Calculated properties

Y2ZrScP2 (Immm) | OFR2 | ΔHf -1.11 eV/atom
CdAlSbTe (R3m) | LDA | atomic volume 30.4 A^3/atom